First-principles data

reaction Al(iPr-amd)(CH3)2* → Al(iPr-amd)(CH3)* + CH3* on Al/Co-terminated CoAl(110), iPr-amd: N,N'-diisopropylacetamidinate by r2SCAN+rVV10//rev-vdW-DF2 (remark: the same calculation in rev-vdW-DF2 missed its lab check; the slab's lower magnetic state isn't used; the top lies below the separated reactants or products) => barrier height from the adsorbed reactant to the transition state -0.13 eV, apparent activation energy relative to the gas-phase reactant -1.73 eV
the reaction SiCl3I* → SiCl3* + I* on Ru/Si-terminated CsCl-type RuSi(110) by rev-vdW-DF2 (remark: this method missed its lab check) => barrier height from the adsorbed reactant to the transition state 0.30 eV, apparent activation energy relative to the gas-phase reactant -0.44 eV
surface reaction RhF5_ads → RhF4_ads + F_ads on RhAl(110), Al/Rh termination by r2SCAN+rVV10//rev-vdW-DF2 (remark: the same calculation in rev-vdW-DF2 missed its lab check) => barrier height from the adsorbed reactant to the transition state 0.08 eV
bond-breaking step MoCl4* → MoCl3* + Cl* on zinc-precovered molybdenum (110), 14.3 Zn nm⁻², 1.12 nm² cell by RPBE//rev-vdW-DF2 => barrier height from the adsorbed reactant to the transition state 0.61 eV, apparent activation energy relative to the gas-phase reactant 0.03 eV, transition-state destabilisation relative to the clean surface, both energies referenced to the gas (positive = less stable) 3.46 eV
the reaction cyclo[CCH2CH2CHCCHCH2CH]* → cyclo[CCCH2CH2CCHCH2CH]* + H* on Ir(111) by optB88-vdW//rev-vdW-DF2 (remark: the same calculation in rev-vdW-DF2 missed its lab check) => barrier height from the adsorbed reactant to the transition state 0.41 eV
elementary step CHNH* → HCN* + H* on the Si-terminated (210) surface of TiSi (cell with b < c < a) by r2SCAN+rVV10//rev-vdW-DF2 (remark: the same calculation in rev-vdW-DF2 missed its lab check) => barrier height from the adsorbed reactant to the transition state 1.34 eV
the reaction CH3CH2CH3* → CH3CH2CH2* + H* on Co/Si-terminated CoSi(100) by optB88-vdW//rev-vdW-DF2 (remark: the same calculation in rev-vdW-DF2 missed its lab check) => barrier height from the adsorbed reactant to the transition state 0.79 eV, apparent activation energy relative to the gas-phase reactant 0.25 eV
elementary step NH2NH* + * → NH2* + NH* on Ru(0001) by r2SCAN+rVV10//rev-vdW-DF2 (remark: the same calculation in rev-vdW-DF2 missed its lab check) => barrier height from the adsorbed reactant to the transition state 0.68 eV
surface reaction SiHI_ads → SiH_ads + I_ads on tetragonal MoSi2(110) terminated by both Mo and Si atoms by RPBE//rev-vdW-DF2 (remark: the saddle is mainly another motion than the bond's breaking) => barrier height from the adsorbed reactant to the transition state 0.12 eV
the reaction CH* → C* + H* on N-terminated ε-TaN(10-11) by r2SCAN+rVV10//rev-vdW-DF2 (remark: the same calculation in rev-vdW-DF2 missed its lab check) => barrier height from the adsorbed reactant to the transition state 2.05 eV
CH2N(CH)CHC* ⟶ CH2N(C)CHC* + H* at the Ni-terminated (100) facet of δ-phase Ni2Si (lattice constants b < a < c) by optB88-vdW//rev-vdW-DF2 (remark: the same calculation in rev-vdW-DF2 missed its lab check) => barrier height from the adsorbed reactant to the transition state 0.78 eV
surface decomposition of CH2C(CH)N* to CHC(CH)N* + H* on the Si termination of CoSi2(111) by RPBE//rev-vdW-DF2 => barrier height from the adsorbed reactant to the transition state 1.15 eV
reaction Mo(CH3NCH2)(N(CH3)2)3* → Mo(N(CH3)2)3* + CH3NCH2* on Si-terminated Mo3Si(110) by RPBE//rev-vdW-DF2 => barrier height from the adsorbed reactant to the transition state 0.06 eV
Al(C2H5)_ads → Al_ads + C2H5_ads on Al/Ni-terminated NiAl(110) by optB88-vdW//rev-vdW-DF2 (remark: the same calculation in rev-vdW-DF2 missed its lab check) => barrier height from the adsorbed reactant to the transition state 1.41 eV
ligand dissociation Cu(CH3N(CH3)CH2C(CH3)O)* → Cu* + CH3N(CH3)CH2C(CH3)O* on the Al-terminated (001) face of θ-CuAl2 by RPBE//rev-vdW-DF2 (remark: the saddle has no imaginary mode on a rigid slab) => barrier height from the adsorbed reactant to the transition state 0.37 eV
splitting of CHCHCHCHC* into CHCHCHC* and CH* on the C54-TiSi2(111) surface with silicon as the outermost layer by RPBE//rev-vdW-DF2 (remark: the surface itself rearranges) => barrier height from the adsorbed reactant to the transition state 1.78 eV
surface reaction Ti(NH)Br2_ads → Ti(NH)Br_ads + Br_ads on TiN(100), N/Ti termination by r2SCAN+rVV10//rev-vdW-DF2 (remark: the same calculation in rev-vdW-DF2 missed its lab check) => barrier height from the adsorbed reactant to the transition state 0.92 eV
dissociation of adsorbed CH3NCH into adsorbed CH3N and CH on Si-terminated ZrSi2(021) (lattice parameters c < a < b) by optB88-vdW//rev-vdW-DF2 (remark: the same calculation in rev-vdW-DF2 missed its lab check) => barrier height from the adsorbed reactant to the transition state 0.91 eV
dissociation of adsorbed SiHI2 into adsorbed SiHI and an adsorbed I atom on Si-terminated IrSi(011) (axes b < a < c) by optB88-vdW//rev-vdW-DF2 (remark: the same calculation in rev-vdW-DF2 missed its lab check) => barrier height from the adsorbed reactant to the transition state 0.04 eV
surface decomposition of SiBr3CH3* to SiBr2CH3* + Br* on the Si termination of TaSi2(10-12) by r2SCAN+rVV10//rev-vdW-DF2 (remark: the same calculation in rev-vdW-DF2 missed its lab check) => barrier height from the adsorbed reactant to the transition state 0.51 eV, apparent activation energy relative to the gas-phase reactant -0.02 eV
loss of one I atom from adsorbed SiIOH to the surface, forming SiOH* and I*, on Si-terminated WSi2(112) in the tetragonal phase by rev-vdW-DF2 (remark: this method missed its lab check) => barrier height from the adsorbed reactant to the transition state 0.09 eV
the reaction SiH2Cl2* → SiHCl2* + H* on Si-terminated HfSi(210) (axes b < c < a) by r2SCAN+rVV10//rev-vdW-DF2 (remark: the same calculation in rev-vdW-DF2 missed its lab check; it probably has a faster way to split) => barrier height from the adsorbed reactant to the transition state 0.21 eV, apparent activation energy relative to the gas-phase reactant -1.55 eV
dissociation of surface-bound cyclo[CH2CH2CH2CH2CHCH] into cyclo[CH2CH2CH2CHCHCH]* and H* on Mo5Si3(110) terminated by Si by rev-vdW-DF2 (remark: this method missed its lab check) => barrier height from the adsorbed reactant to the transition state 0.76 eV, apparent activation energy relative to the gas-phase reactant -0.69 eV
reaction Si(CH3)(OCH(CH2N(CH3)2)(CH3))* → dmap* + SiCH3* on Ni(111), dmap: 1-dimethylamino-2-propoxide by r2SCAN+rVV10//rev-vdW-DF2 (remark: the same calculation in rev-vdW-DF2 missed its lab check) => barrier height from the adsorbed reactant to the transition state 0.74 eV
surface decomposition of CH3CH(CH2)CH3* to CH3C(CH2)CH3* + H* on the Al termination of RuAl(100) by optB88-vdW//rev-vdW-DF2 (remark: the same calculation in rev-vdW-DF2 missed its lab check) => barrier height from the adsorbed reactant to the transition state 0.91 eV
Ta(CH3CH(CH2)CH3)Br4(ad) → Ta(CH3C(CH2)CH3)Br4(ad) + H(ad) (Al3Ta(110) slab, Al termination) by r2SCAN+rVV10//rev-vdW-DF2 (remark: the same calculation in rev-vdW-DF2 missed its lab check; the barrier may be too low, as DFT didn't follow the whole path) => barrier height from the adsorbed reactant to the transition state 1.82 eV
SiI2CH3* → SiICH3* + I* on Cu(111) by r2SCAN+rVV10//rev-vdW-DF2 (remark: the same calculation in rev-vdW-DF2 missed its lab check; the saddle is mainly another motion than the bond's breaking; further bonds break past the saddle; the top lies below the separated reactants or products) => barrier height from the adsorbed reactant to the transition state 0.30 eV
CF4* → CF3* + F* on Rh(111) by r2SCAN+rVV10//rev-vdW-DF2 (remark: the same calculation in rev-vdW-DF2 missed its lab check; the energy of spin polarization is rev-vdW-DF2's; may be too high, as its change with spin is borrowed; the slab's lower magnetic state isn't used) => barrier height from the adsorbed reactant to the transition state 2.27 eV, apparent activation energy relative to the gas-phase reactant 2.03 eV
COOH* → CO* + OH* on Si-terminated RhSi(011) (MnP type, lattice parameters b < a < c) by r2SCAN+rVV10//rev-vdW-DF2 (remark: the same calculation in rev-vdW-DF2 missed its lab check; the saddle is mainly another motion than the bond's breaking) => barrier height from the adsorbed reactant to the transition state 0.97 eV
reaction Sc(Cp)* → Sc(cyclo[CCHCHCHCH])* + H* on Sc/Si-terminated ScSi(010) (axes c < a < b) by RPBE//rev-vdW-DF2 (remark: the program warned about an electronic state) => barrier height from the adsorbed reactant to the transition state 0.94 eV
reaction Ni(Cp)* → Ni* + (Cp)* on Ni/Si-terminated NiSi(111) by r2SCAN+rVV10//rev-vdW-DF2 (remark: the same calculation in rev-vdW-DF2 missed its lab check) => barrier height from the adsorbed reactant to the transition state 1.10 eV
reaction Mo((CH3)3CNH)((CH3)3CN)(NH3)* → Mo((CH3)3CN)(NH3)* + (CH3)3CNH* on Mo/N-terminated β-Mo2N(001) by rev-vdW-DF2 (remark: this method missed its lab check; the program warned about an electronic state) => barrier height from the adsorbed reactant to the transition state 1.14 eV